DFT results

Compound	Space group	Functional	Result
DyMgAg	P-62m	r2SCAN	absorption cross section per unit volume of a small sphere in water from 400 to 700 nm 24 μm²/μm³; absorption cross section per unit volume of a small sphere in water from 700 to 1350 nm 5.4 μm²/μm³
CaLaAgFeO<sub>6</sub>	#1	r²SCAN+U	number of electrons in occupied 3d states per Fe atom 5.6; mean energy of the filled iron 3d states measured from the valence band edge -5.59 eV; number of electrons in occupied 2p states per O atom 5.0; mean energy of the filled oxygen 2p states measured from the valence band edge -2.39 eV
Tl<sub>2</sub>Rh<sub>2</sub>NpS<sub>6</sub>	#12	r2SCAN	electron DOS mass m<sub>de</sub> 0.98 m_e; effective conduction band density of states (300 K) 2.4e+19 per cm³; E(next same-spin CB) − E(lowest CB) 0.44 eV; effective mass (holes) 2.0 m_e; density of states effective mass of holes 1.9 m_e; N<sub>v</sub> at 300 K 6.7e+19 per cm³
Ba<sub>3</sub>CoTa<sub>2</sub>O<sub>9</sub>	#164	r²SCAN+U	C<sub>11</sub> 269 GPa; C<sub>12</sub> 96.4 GPa; C<sub>13</sub> 86.8 GPa; C<sub>33</sub> 287 GPa; C<sub>44</sub> 68.6 GPa; C<sub>14</sub> 14.6 GPa
Mg<sub>5</sub>Pt<sub>4</sub>Sn	#123	r2SCAN	absorption cross section per unit volume of a small sphere in water from 400 to 700 nm 17 μm²/μm³; absorption cross section per unit volume of a small sphere in water from 700 to 1350 nm 3.2 μm²/μm³
LiMg2OsH7	P63/mmc	r2SCAN	SOC-corrected cohesive energy 3.06 eV atom⁻¹
Co(CH<sub>4</sub>N<sub>2</sub>S)<sub>2</sub>(SCN)<sub>2</sub>	#2	r²SCAN+rVV10	ΔH<sub>f</sub> -0.16 eV atom⁻¹
Y<sub>2</sub>PdAl	#225	r2SCAN	ε<sub>2</sub>^inter(0.5 eV) 40; ε<sub>2</sub>^inter(0.75 eV) 17; ε<sub>2</sub>^inter(1 eV) 9.5; ε<sub>2</sub>^inter(1.25 eV) 9.7; ε<sub>2</sub>^inter(1.5 eV) 12; ε<sub>2</sub>^inter(2 eV) 11
Ni<sub>2</sub>SbTe	#187	r2SCAN	ΔH<sub>f</sub> -0.20 eV atom⁻¹
Rb2PbSb2	C2/m	r²SCAN+rVV10	ΔH<sub>f</sub> -0.44 eV atom⁻¹
Ba<sub>3</sub>TeSe<sub>2</sub>	#71	r²SCAN+rVV10	C<sub>11</sub> 65.3 GPa; C<sub>12</sub> 11.6 GPa; C<sub>13</sub> 35.8 GPa; C<sub>22</sub> 87.5 GPa; C<sub>23</sub> 11.4 GPa; C<sub>33</sub> 65.3 GPa
RbAu4In2	I4/mcm	r2SCAN	ε<sub>2</sub>^inter(0.5 eV) 103; ε<sub>2</sub>^inter(0.75 eV) 41; ε<sub>2</sub>^inter(1 eV) 20; ε<sub>2</sub>^inter(1.25 eV) 13; ε<sub>2</sub>^inter(1.5 eV) 11; ε<sub>2</sub>^inter(2 eV) 12